formula & space group & system & functional & remark & result & measured \\
\hline
rutile titania & #136 & - & HSE06 hybrid DFT & - & calculated widest gap near the Fermi level 3.383 eV; calculated gap between filled and empty levels 3.383 eV & band gap 3.0 eV (rutile) \\
Sc₂AlNbO₇ & #8 & (010) surface plane, t_film = 8.9 Å & HSE06 hybrid DFT & - & calculated smallest direct gap 5.490 eV & - \\
CsO₃Cl & #160 & (112̄0) surface plane, t_film = 12.7 Å & HSE06@PBE & - & calculated band gap 6.61 eV & - \\
Sc₄O & #221 & Hf_Sc defect (12-fold site), 1-in-32 replacement & DFT-LDA & doubtful: it includes the strain energy of another functional's geometry & substitution energy 0.05 eV & - \\
RbFeS₂O₈ & #147 & Sᵢ× defect, 36-atom host supercell & PBEsol+DMFT & not the ground state & largest lasting moment of a d shell in the paramagnet 4.734 μB; largest instantaneous moment of a d shell 4.759 μB & - \\
Ca₃Au₃PSb₂ & #189 & - & PET-OMat-S (machine-learned potential) & - & elastic constant C44 17.79 GPa; highest zone-centre vibration of the computed cell 243.5 cm⁻¹; Poisson's ratio (Hill average) 0.341; longitudinal speed of sound in a polycrystal 3.390 km/s; transverse speed of sound in a polycrystal 1.667 km/s; elastic Debye temperature 194.9 K & - \\
CsBr₃ (cesium tribromide) & #166 & (112̄0) surface plane, t_film = 9.6 Å & DFT (PBEsol) & - & electron affinity 4.31 eV & - \\
LaScPd₂Ga₂ & - & slab model of the (101̄0) surface, around 12 Å in thickness & HISS & - & calculated band gap 0.00 eV & - \\
Ag₃Cu₄ & #8 & - & DFT (PBEsol) & - & bulk modulus 140 GPa & - \\
ZrInSn & #63 & (001) surface plane, t_film = 8.3 Å & HSE06 hybrid DFT & - & calculated band gap 0.00 eV & - \\
ZrS₂ (zirconium(IV) sulfide) & #166 & ultrathin sheet, thickness of 4 layers & r2SCAN+D3(BJ)-ATM & - & mean electron effective mass 0.50 electron masses & - \\
TiMo & #59 & (010) surface plane, t_film = 7.9 Å & WC & - & work function 2.96 eV & - \\
Mn₂CoAl & #216 & - & DFT (PBEsol) & doubtful & largest spin moment on one atom 2.400 μB & - \\
SrAgVTe3 & P21/m & (010) surface, 4.2 Å film & HSE06 hybrid DFT & doubtful: it includes the strain energy of another functional's geometry & surface energy 0.29 J/m² & - \\
ZrBrCl & #11 & - & mBEEF & - & hole mass (harmonic mean over directions) 0.980 m_e & - \\
CaScPt₂Al & #119 & (100) surface plane, t_film = 6.2 Å & HSE06 hybrid DFT & doubtful: it includes the strain energy of another functional's geometry & surface energy 1.17 J/m² & - \\
Zn₇Al & #225 & V_Zn× defect (next to 12 Zn), supercell of 32 atoms, under aluminum-rich conditions & r2SCAN meta-GGA & doubtful & formation energy 0.34 eV & - \\
LaFeSi₃ & #107 & V_La× defect, 25-atom host supercell & HISS & doubtful: the average over energy may be far from the value at the Fermi level itself, and can even change the other way & density of states within about 0.4 eV of the Fermi level 0.339 states/eV per atom & - \\
Li2YBiTe4 & P2/m & - & DD-RSH-CAM & - & calculated widest gap near the Fermi level 1.895 eV; calculated gap between filled and empty levels 1.895 eV & - \\
Ir₅CuAl₄ & #123 & (110) surface plane, t_film = 4.2 Å & SevenNet-0 (machine-learned potential) & - & surface energy 1.64 J/m² & - \\
LuBiO₄ & #13 & (001) surface plane, t_film = 10.8 Å & r2SCAN meta-GGA & - & ionization potential 7.62 eV & - \\
Cs₃ScF₆ (cesium hexafluoroscandate) & #225 & - & HSE06+BSE & - & binding energy of the lowest direct exciton 2.276 eV; energy of the lowest bright exciton 6.215 eV; refractive index at 589 nm with excitons 1.599 & - \\
Cd₆S₅Se & #5 & V_Cd× defect (site 2 of 3), 36-atom host supercell & SG4 & - & calculated widest gap near the Fermi level 1.087 eV; calculated gap between filled and empty levels 0.000 eV & - \\
Ta₂Pt & #139 & (101) surface plane, t_film = 13.7 Å & vdW-DF-C09 & - & work function 4.18 eV & - \\
Zr₆PtSb₂ & #157 & As_Sb defect, 1-in-12 replacement & r2SCAN meta-GGA & - & density of states within about 0.4 eV of the Fermi level 0.661 states/eV per atom & - \\
PbSn₂Se₂Te & #156 & - & r2SCAN+rVV10 & - & calculated band gap 0.35 eV & - \\
Ra₂LaOsO₆ & #225 & Cuᵢ× defect, 30-atom host supercell & DFT (PBEsol) & not the ground state & density of states within about 0.4 eV of the Fermi level 0.258 states/eV per atom; spin polarisation near the Fermi level -17.98 %; net spin moment of the cell 7.975 μB; largest spin moment on one atom 1.389 μB & - \\
K2SiH6 & Fm-3m & neutral F interstitial, 36-atom cell, from the pure elements & DFT (PBEsol) & - & formation energy -3.25 eV & - \\
Fe₂PdPt₅ & #139 & - & DFT-LDA & not the ground state & formation energy -0.13 eV per atom & - \\
La₆GeAs₃S₂ & #2 & Si_As defect (site 2 of 2), 1-in-9 replacement & r2SCAN meta-GGA & - & lattice constant a 4.335 Å; lattice constant b 8.672 Å; lattice constant c 9.677 Å; mean distance from the doped site to its 6 nearest neighbours 3.047 Å; change in volume per atom 0.330 % & - \\
Hf₂NbB₆ & #191 & - & PET-MAD-S 1.6 (machine-learned potential) & - & elastic constant C44 223.0 GPa; highest zone-centre vibration of the computed cell 747.5 cm⁻¹; Poisson's ratio (Hill average) 0.146; longitudinal speed of sound in a polycrystal 6.938 km/s; transverse speed of sound in a polycrystal 4.468 km/s; elastic Debye temperature 685.6 K & - \\
Mn₂Ga₂Se₅ & - & Si_Ga defect in a sheet, with 12.5% silicon & r2SCAN meta-GGA & not the ground state & density of states within about 0.4 eV of the Fermi level 0.142 states/eV per atom; spin polarisation near the Fermi level -23.52 %; net spin moment of the cell 39.67 μB; largest spin moment on one atom 4.540 μB & - \\